Computed values

r²SCAN on HSE06 geometries gives the As–As complex (As_Ge–As_Ge) in rutile GeO₂ (charge +1, spin 1/2, about C2v symmetry, nucleus: Ge with 6 O at 1.86 to 1.91 Å, 3.44 Å from the atom with the most spin, mean of 2 alike) (remark: this charge is never the stable one) a germanium-73 quadrupole coupling constant (QCC) of 16.4 MHz and an integrated spin magnetization in the atom's Voronoi volume of 0.006 electrons.